Comparing methods with experiment: density

C16 Zr2Ni (I4/mcm). Calculations give 7.235 g/cm³ with DFT (PBE), 7.29 g/cm³ with r2SCAN meta-GGA and 7.36 g/cm³ with r2SCAN+rVV10. Measurements give 7.234 g/cm³ (single crystal, 293 K).

Sr2LaSbO6 (Fm-3m). Calculations give 5.62 g/cm³ with r2SCAN meta-GGA. Measurements give 5.91 g/cm³ (cubic).

Pb4Fe3O8Cl (P4/mmm). Calculations give 8.14 g/cm³ with r2SCAN+U and 8.113 g/cm³ with r2SCAN meta-GGA. Measurements give 7.7 g/cm³ (hematophanite).

PdSbSe (P213). Calculations give 7.82 g/cm³ with r2SCAN meta-GGA, 8.11 g/cm³ with DFT (PBEsol) and 8.3 g/cm³ with DFT-LDA. Measurements give 8.09 g/cm³ (milotaite, calculated from X-ray cell).